Crystal; Space group; System; Theory; Mean bond length at the Zr site for 14-fold coordination [Å]
ordered Zr0.5Ti0.5Nb2Cd; Pmmm; m/n superlattice, m = 2, n = 2; r²SCAN; 3.103